Calculated properties

HSE06 predicts that the neutral Hf self-interstitial in Hf$_{6}$C$_{5}$ in R-3m, #166 (33-site supercell) has a density of states within about 0.4 eV of the Fermi level of 0.347 states/eV per atom.

PBEsol gives a RaMnSbF(100) slab in P4/nmm, #129 (film 4.5 angstroms in thickness) (remark: not the ground state) a mean distance to the nearest neighbour of 2.585 Å, a distance between the film's outermost nuclei of 3.288 Å and a shortest distance between two atoms of 2.569 Å.